According to r2SCAN meta-GGA, orthorhombic Na₂SiS₃ (Cmc2₁) has a harmonic average of the effective mass of holes over crystal directions of 1.296 m_e.